Hg4CdS3Se2 (R3m) (on the lattice of Pb4CdS3Se2) was studied in PBEsol, where its calculated electronic band gap equals 0.00 eV.
TlFeF6 (R-3, no. 148) was studied in PBEsol, where its average electron effective mass equals 1.31 m_0.
Within MACE-MPA-0+D3(BJ) (machine-learned potential), InScZnO4 (R3m, no. 160) is found to have a compression modulus of 139 GPa.
NbPt3 (P21/m) (-3.6% biaxial strain in the (010) plane) was studied in AM05, where its electronic DOS in a window of about ±0.4 eV centered on the Fermi energy equals 0.534 states/eV per atom.
In experiments on FePd3 (Pm-3m), the band gap is 0 eV (a metal, no gap). Within r²SCAN, FePd3 (I4/mmm, no. 139) is found to have a calculated electronic band gap of 0.00 eV.
CoNi2InSb (P-6m2) was studied in HSE06 (remark: doubtful: it includes the strain energy of another functional's geometry), where its E_f equals 0.02 eV/atom.
Within PBEsol, Mg2SnTe4 (I-42m, no. 121) is found to have an elastic stiffness c13 of 20.35 GPa, an elastic stiffness c33 of 33.02 GPa, an elastic stiffness c44 of 16.36 GPa, a ν_VRH of 0.298, a longitudinal wave velocity of the polycrystalline aggregate of 2.642 km s⁻¹ and a speed of sound (shear waves, polycrystal) of 1.417 km s⁻¹.
Within WC, MgS (P3m1) is found to have a direction-averaged hole mass mh (harmonic mean) of 0.835 m_0.
As measured, unstrained YSi2 (phase not stated) has a band gap of 0 eV (metallic, no gap). Within LDA, YSi2 (P6/mmm) (+2% uniaxial strain along [0001]) is found to have a calculated electronic band gap of 0.00 eV.
In2Al2NAs3 (Pmm2, no. 25) was studied in r²SCAN, where its maximum distance from Al to its first-shell neighbors equals 1.903 angstrom.
Within r2SCAN+D3(BJ), C6H12N2S4 (P-1, no. 2) is found to have an optical transition energy (median) of 3.435 eV.
Cr2MoNb2N5 (P1, no. 1) was studied in PET-OMat-S (machine-learned potential), where its E_f equals -0.61 eV/atom.